First-principles data

DFT-LDA gives GaAlN2 (P3m1) (at 6 GPa) a hole mass (harmonic mean over directions) of 0.769 m_e.